mTASK gives trigonal Sr$_{3}$STe$_{2}$ (P-3m1) a conduction-band effective mass of 0.38 m0.